Simulation summary

When the (100) surface plane of GaAlBAs3 (space group Imm2, #44) (3.8 Å film) is calculated with HSE06 (remark: doubtful: it includes the strain energy of another functional's geometry), the surface energy γ is 0.57 J m-2.
We ran PBEsol on Ba2VO4 (space group I4/mmm, #139) and found that its volume per atom is 14.4 Å^3/atom.